Computed values

dissociative electron attachment to gas-phase HfCl(NH$_2$)$_3$ producing HfCl(NH$_2$)$_2$⁻ and NH$_2$ by PBE0-D3(BJ)//ωB97X-D3(BJ) (remark: not checked against measurements) => minimum energy thermochemically required for the reaction at 0 K 4.01 eV